{"compound": "iridium monosilicide", "space_group": "Pnma, #62", "system": "Si-on-Ir antisite", "method": "r2SCAN + defect scattering theory", "remark": "not checked against measurements; the crystal distorts easily, so it may depend on the cell; only the initial slope, as a whole at.% may add far less; may not be converged with the cell's size; may depend on the cell's size", "residual resistivity in the dilute limit (averaged over directions) [μΩ cm per at.%]": 161, "residual resistivity in the dilute limit (along a) [μΩ cm per at.%]": 315, "residual resistivity in the dilute limit (along b) [μΩ cm per at.%]": 44.3, "residual resistivity in the dilute limit (along c) [μΩ cm per at.%]": 124}
{"compound": "clean Si(100)-p(2×2) with buckled dimers", "system": "reaction MoCl5 → MoCl4* + Cl* (dissociative adsorption), 1.18 nm² cell", "method": "rev-vdW-DF2//r2SCAN+rVV10", "remark": "not checked against measurements; its electronic state is in doubt; other bonds change too", "reaction energy (from the separated reactants to the product) [eV]": -3.75}
{"compound": "copper", "space_group": "Fm-3m, #225", "system": "pair of substitutional manganese (replacing copper) and interstitial nitrogen atoms, 108-site supercell, 3.09 Å apart, sharing 3 host neighbours, N beside 6 Cu", "method": "DFT-r2SCAN", "remark": "not checked against measurements", "binding energy (positive if they attract) [eV]": 0.009}
{"compound": "trigonal yttrium oxide fluoride", "system": "W atom occupying an Y lattice site", "method": "DD-RSH-CAM", "remark": "the carriers may be the host's own; a charge may not be stable", "lowest stable charge [e]": -5}